r²SCAN+rVV10 gives an unsupported (101) nanosheet comprising 8 cationic layers of orthorhombic Pca21-Hf0.5Zr0.5O2 (polar c axis, layer-by-layer Hf/Zr ordering, 4 adsorbed H2O per face per 37 Å² surface unit cell) (remark: not checked against measurements; it may have no barrier to the lower form; only metastable) a mean Bader charge of the cations in cation layer 7 from the face the polarization points toward of 2.68 e and a mean Bader charge of the cations in cation layer 8 from the face the polarization points toward of 2.70 e. r²SCAN+rVV10 gives an unsupported (111) nanosheet comprising 8 cationic layers of orthorhombic Pca21-HfO2 (polar along c, F⁻ addition (positive face) paired with O-to-F exchange (negative face), 1 of each per cell, in-plane area 45 Å²) (remark: not checked against measurements) a mean Bader charge of the cations in cation layer 7 from the face the polarization points toward of 2.67 e and a mean Bader charge of the cations in cation layer 8 from the face the polarization points toward of 2.65 e.